First-principles data

Task: estimate the BEEF-vdW result for MgLa2Cu3Zn4 (P-4m2).
Answer: average DOS within approximately ±0.4 eV of the Fermi level 0.736 states/eV per atom

Q: What does DFT-LDA give for monoclinic PtSn4S9Se (Cm)?
A: The calculated minimum direct band gap is 1.180 eV.

Q: What does r2SCAN meta-GGA give for La substituting for Sr in SrAg2Si2 (I4/mmm) (1 in 5)?
A: The substitution energy is -0.93 eV.

Q: What does r2SCAN meta-GGA give for orthorhombic ZnSr2Sb2 (Ibam)?
A: The formation energy from the elements is -1.02 eV/atom.

Task: estimate the r2SCAN meta-GGA result for a neutral V_Ga center (site 2 of 4) in orthorhombic Al3Ga4As7 (Imm2) (28-atom supercell, referenced to the pure elements) (remark: doubtful: it includes the strain energy of another functional's geometry).
Answer: formation energy E_f 3.95 eV

Q: What does optB86b-vdW give for tetragonal Na2KAsO4 (I-42m)?
A: The cell volume per atom is 15.1 Å³/atom.

Task: estimate the HSEsol result for Ti6Ni3AgAl2 (I4mm) (remark: doubtful: it includes the strain energy of another functional's geometry).
Answer: ΔE_mix vs. P4/mmm Ti3Ni2Al and P4/mmm Ti3Ag2Al 62.57 meV atom⁻¹

Task: estimate the rev-vdW-DF2 result for a Te_P center in orthorhombic As5P (Aem2) (substituted fraction x = 1/6).
Answer: substitution energy 0.27 eV